Calculated properties

formula & symmetry & theory & computed electronic band gap [eV] \\
\hline
Sn$_7$GeO$_{16}$ & Immm & HSE06 & 2.8 \\